DFT results

| compound | space group | case | theory | net spin magnetization integrated over the cell [μ_B] | maximum site-projected spin moment [μ_B] |
|---|---|---|---|---|---|
| GdTaO4 | P2/c | W substituting for Gd, 1 in 4 | r2SCAN meta-GGA | 24 | 6.762 |